Simulation summary

| crystal | space group | functional | result |
|---|---|---|---|
| tetragonal Bi2O2Se | I4/mmm | PBEsol, harmonic | minimum PBEsol ω_opt at Γ (< 0 if imaginary) 53 cm^-1; PBEsol wavenumber of the highest mode at q = 0 with no LO-TO correction 431 cm^-1; lowest cell-doubling zone-boundary phonon frequency from PBEsol (imaginary frequencies given as negative) 21 cm^-1; PBEsol minimum phonon frequency ω_min (negative if imaginary, otherwise set to 0) 0 cm^-1; highest lattice vibrational frequency ν_max at the PBEsol level 498 cm^-1; average phonon frequency (PBEsol) 200 cm^-1 |
| trigonal lithium nickel copper silicide Li5NiCuSi2 | P3m1 | PBEsol, harmonic | minimum PBEsol ω_opt at Γ (< 0 if imaginary) 92 cm^-1; PBEsol wavenumber of the highest mode at q = 0 with no LO-TO correction 482 cm^-1; lowest cell-doubling zone-boundary phonon frequency from PBEsol (imaginary frequencies given as negative) 55 cm^-1; PBEsol minimum phonon frequency ω_min (negative if imaginary, otherwise set to 0) 0 cm^-1; maximum phonon frequency (PBEsol) 496 cm^-1; average phonon frequency (PBEsol) 288 cm^-1 |